According to HSE06+D3, monoclinic In3GaSe3S (#8) (+2% biaxial strain in the (100) plane) has a computed E_gap of 1.04 eV.
According to PBEsol+DMFT, tetragonal FeZn (#123) has a computed E_gap of 0.00 eV.
At the mBEEF level, tetragonal MgScTi4Ni6 (#139) (-2.4% uniaxial strain along [110], other dimensions held) shows a computed E_gap of 0.00 eV.
According to PBE0, tetragonal BaFCl (#129) has a computed E_gap of 7.55 eV.
At the HISS level, hexagonal Hf6NiBi2 (#189) shows a computed E_gap of 0.00 eV.
According to r²SCAN, monoclinic Sc6GeTe3Se2 (#12) has a computed E_gap of 0.00 eV.
At the HSE06+D3 level, orthorhombic C4H10N2O2 (#62) shows a computed E_gap of 6.17 eV.
According to GGA-PBEsol, CdHg3Zn4Se8 (P3m1) (+1.6% biaxial strain in the (10-10) plane, other dimensions held) has a computed E_gap of 0.00 eV.
At the HSE06 level, rhombohedral Cd6S5Te (#146) (at 4.5 GPa) shows a computed E_gap of 2.08 eV.
According to GGA-PBEsol, orthorhombic cesium lead bromide (#62) (-1.6% uniaxial strain along [010]) has a computed E_gap of 2.83 eV.
According to HSE06, monoclinic PbCd4S3Se2 (#12) has a computed E_gap of 1.02 eV.
At the GW (G0W0 from r2SCAN) level, tetragonal K2NaGeOF5 (#107) (+1.5% biaxial strain in the (110) plane) shows a computed E_gap of 7.22 eV.